First-principles data

When Cu4Mn2SiGeS8 in Pm is calculated with HSEsol (remark: doubtful: it includes the strain energy of another functional's geometry), the mixing energy relative to Cu2MnGeS4 and Cu2MnSiS4 in the Pmn21 structure is 0.548 meV/atom.